* Ag₂Sr₂Ge (#15), (010) facet, 8.9 Å thick layer: DFT-HSE06 (remark: doubtful: it includes the strain energy of another functional's geometry) surface formation energy 0.7 J/m2
* CaSnO3 (R-3), Sc substituting for Sn, 12.5% Sc: DFT-PBEsol total magnetic moment per cell 1 μ_B, largest local magnetic moment (spin contribution) 0.132 μ_B
* MoCa₂O₅ (#5), (100) facet, 12.9 Å thick layer: MGGAC conduction band minimum below the vacuum level 2.5 eV
* RhGdSi (#62): optPBE-vdW DOS near EF (about ±0.4 eV) 0.602 states/eV per atom, spin polarisation near the Fermi level -13.92 %, largest local magnetic moment (spin contribution) 6.801 μ_B
* Ta₂Be₁₇ (#166): DFT-r2SCAN unit-cell edge length a 7.347 angstrom, c 10.69 angstrom; vs experiment: a = 7.388, c = 10.74 Å (Th2Zn17 type)
* GaAlCu₃Y₂ (#8): DFT-r2SCAN E_f -0.4 eV atom⁻¹
* Au₂InSb (#187), In_{Sb}⁰, simulation box of 32 atoms: WC DOS near EF (about ±0.4 eV) 0.322 states/eV per atom
* Ga₃In₂P₅ (#5), Pᵢ⁰, simulation box of 30 atoms: DFT-HSE06 (remark: doubtful) computed largest energy gap near the Fermi level 0.801 eV; vs experiment: Ga0.6In0.4P (alloy, F-43m): optical gap 1.85 eV (continuous film 3-3.5 nm thick on GaP(111), made by In ion implantation and annealing, optical absorption edge extrapolation)
* CaNi2In2 (I4/mmm), neutral Ca-on-In antisite, 25-atom cell, from the pure elements: DFT-r2SCAN energy of formation 0.6 eV
* GaFeMn₂ (#225): DFT-PBEsol (remark: without LO-TO splitting) highest-frequency Γ mode without LO–TO splitting 284 cm^-1
* ScGa2CrO6 (R3): DFT-HSE06 computed band gap 4.7 eV
* NbMo2Se4Te2 (Cm), sheet, 1 layer: vdW-DF DOS near EF (about ±0.2 eV) 0.524 states/eV per atom
* Y6As2SbBi3 (P-1), neutral Y vacancy (next to 2 As, 3 Bi and 1 Sb), 36-atom cell: DFT-PBEsol DOS near EF (about ±0.4 eV) 0.313 states/eV per atom
* Zn₂Pt₂La (#139), Ga_{Zn}, 25% Ga substitution: DFT-PBEsol DOS near EF (about ±0.4 eV) 0.493 states/eV per atom
* PbVAsO6 (P312): DFT-HSE06 cell volume per atom 13 Å^3/atom
* InIrO₄ (#13), (001) facet, 5.3 Å thick layer: HISS+SOC ionization potential (IP) 7.6 eV
* IrZrP (#62), (100) facet, 16.2 Å thick layer: DFT-r2SCAN workfunction 4.6 eV
* ZrHf₅C₆ (#164), v_{Hf}⁰ (site 1 of 3), 36-atom supercell, elemental reference states: rMS-RPBEl (remark: doubtful: it includes the strain energy of another functional's geometry) energy of formation 9.7 eV
* Nb₂Fe₂O₇ (#12), (110) facet, 10.0 Å thick layer: DFT-PBEsol ionization potential (IP) 4.6 eV
* Fe₂MnF₈ (#121), (110) facet, 10.0 Å thick layer: DFT-r2SCAN (remark: not the ground state) magnetic moment per atom 1.4 Bohr magnetons per atom
* Zn₄HgTe₅ (#44): DFT-r2SCAN hole eff. mass (directional harmonic avg.) 0.221 mₑ
* CuAu-ordered CuInS2 (P-4m2), Ge substituting for Cu, 1 in 8: DFT-HSE06 (remark: doubtful: it includes the strain energy of another functional's geometry) substitutional energy 3.1 eV
* vanadyl molybdate (VMoO₅) (#85), La_{Mo}, 1/4 substitution: DFT-PBEsol unit-cell edge length a 6.658 angstrom, c 4.302 angstrom, ⟨d⟩ from the doped site to its 4 NNs 2.281 angstrom, change in cell volume per atom -0.634 %
* Ni₅Pt₂ (#12), (001) facet, 5.7 Å thick layer: DFT-HSE06 computed band gap 0.0 eV